Computed values

[PBEsol] monoclinic MgHf2S4 (space group C2/m, No. 12), (001) surface plane, 11.0 Å film: specific surface energy = 1.72 J m⁻²
[PBEsol] Ca2La3Ir2 (space group C2/m), (110) surface, 11.2 Å film: specific surface energy = 0.89 J m⁻²
[PBEsol] tetragonal Au3Cu2 (space group I4/mmm, No. 139), (110) surface plane, 4.0 Å film: specific surface energy = 1.38 J m⁻²; vs observed: Cu0.4Au0.6 (alloy): mean surface energy 0.91 J/m² (1123 K)
[rMS-RPBEl] rhombohedral V4Mo3 (space group R-3m, No. 166), (0001) surface plane, 18.6 Å film (remark: doubtful: it includes the strain energy of another functional's geometry): specific surface energy = 3.11 J m⁻²